Calculated properties

HSE06 run on TlCO2H(001) surface (Pnna, #52), 5.8 Å thin film finished: surface energy γ = 0.18 J/m^2
EAM (force field) run on Fe7 Zr6(10-11) surface (R-3m, #166), 4.2 Å thin film finished: surface energy γ = 2.64 J/m^2
MACE-MPA-0 (machine-learned potential) run on Hf3 O1(11-20) surface (P6322, #182), 11.0 Å thin film finished: surface energy γ = 2.13 J/m^2
PET-MAD-S 1.6 (machine-learned potential) run on Au1 Cu3(100) surface (I4/mmm, #139), 7.4 Å thin film finished: surface energy γ = 1.54 J/m^2
HSE06 run on V5Cr4Ni (P4/mmm), (110) surface, 8.2 Å film (remark: doubtful: it includes the strain energy of another functional's geometry) finished: surface energy γ = 3.06 J/m^2
HSE06 run on Br2 Pb3 S2(110) surface (C2/m, #12), 8.0 Å thin film finished: surface energy γ = 0.19 J/m^2
r²SCAN+D3(BJ)-ATM run on As2 Ba1 Ge1(110) surface (I-42d, #122), 10.5 Å thin film finished: surface energy γ = 0.54 J/m^2
AM05 run on Br1 K3 O1(100) surface (P4/mbm, #127), 10.9 Å thin film (remark: doubtful: it includes the strain energy of another functional's geometry) finished: surface energy γ = 0.30 J/m^2